Computed values

Within r2SCAN+rVV10, the (100) surface of BeCdSn2As4 (I-4) (5.8 Å film) is found to have an IP of 4.91 eV.